Compound, Space group, Case, Theory, Remark, Surface energy [J m-2], measured
In2Ga3P5, I-4m2, "(100) surface, 5.9 Å film", HSEsol+SOC, doubtful: it includes the strain energy of another functional's geometry, 0.9, -
cubic InNiLi2(1 1 0) surface, F-43m, thickness t = 8.7 Å, PET-OMat-S (machine-learned potential), -, 0.9, -
orthorhombic ZnPtSr(0 1 0) surface, Pnma, thickness t = 4.4 Å, DFT-PBEsol, -, 0.8, -
hexagonal CoScGe(10-10) surface, P-62m, thickness t = 22.0 Å, HSE12s, doubtful: it includes the strain energy of another functional's geometry, 2.2, -
rhombohedral BiSn2Au(11-20) surface, R3m, thickness t = 6.4 Å, DFT-r2SCAN, -, 0.4, -
tetragonal Au4Pt5(1 1 0) surface, I4/mmm, thickness t = 12.0 Å, DFT-HSE06, doubtful: it includes the strain energy of another functional's geometry, 1.4, -
tetragonal Al(1 1 0) surface, I4/mmm, thickness t = 16.0 Å, PET-OMAD-S (machine-learned potential), doubtful, 1.1, Al (Fm-3m): mean surface energy 1.08 J/m² (at the melting point)
hexagonal ZrHfB4(11-20) surface, P6/mmm, thickness t = 4.7 Å, optB88-vdW, doubtful: it includes the strain energy of another functional's geometry, 3.6, -
orthorhombic Ti2As(0 0 1) surface, Pnma, thickness t = 4.1 Å, DFT-PBEsol, -, 2.0, -
monoclinic BiPd4Pt(1 0 0) surface, C2/m, thickness t = 9.3 Å, DFT-PBEsol, -, 1.2, -
Fr2Se, Fm-3m, "(110) surface, 6.0 Å film", DFT-r2SCAN, -, 0.2, -
rhombohedral InMg5(10-10) surface, R32, thickness t = 6.3 Å, DFT-HSE06, doubtful: it includes the strain energy of another functional's geometry, 0.7, -